Calculated properties

crystal  space group  system  experimental value  functional  work function [eV]
YB4(101) surface  P4/mbm, tetragonal  thickness t = 3.5 Å  YB4 (phase not stated): work function = 3.45 eV (1890 K, effective work function, approximate, thermionic emission)  HSE12s  4.11